DFT results

Mo-Ni compound MoNi (P4/nmm) by hybrid DFT (HSE06) → lowest optical phonon at the zone centre (negative if imaginary) -183.0 cm⁻¹
BaIn2Se2Te2 (Cccm) by DFT (r2SCAN) → mean electronic relative permittivity 6.317, long-wavelength refractive index (mean over directions) 2.513
alpha-sodium metaaluminate by MACE-MPA-0 (machine-learned potential) → energy of formation -2.65 eV per atom [lab value: NaAlO2 (Pna21): formation enthalpy = -2.9359 eV/atom (298 K)]
La4Mg3Ga (R-3m), +1.5% uniaxial strain along [1-100] by MACE-MPA-0 (machine-learned potential) → energy relative to the unstrained cell 1.062 meV/atom, uniaxial stress, positive in tension 0.750 GPa
Au2HPS4 (P1), ε_biax = +3% in the (001) plane by SOGGA11-X → calculated smallest direct gap 5.071 eV
Sc-Mo-Fe compound ScMoFe4 (F-43m) by vdW-DF2 (remark: doubtful: it includes the strain energy of another functional's geometry) → energy of formation -0.01 eV per atom
Hf3B4 (hafnium boride) (Immm) by DFT (r2SCAN) (remark: without LO-TO splitting) → top optical phonon 733 cm⁻¹
ordered Ge0.25Si0.75 (R3m), ε_biax = +0.8% in the (0001) plane by DFT (r2SCAN) → strain normal to the (0001) plane -0.300 %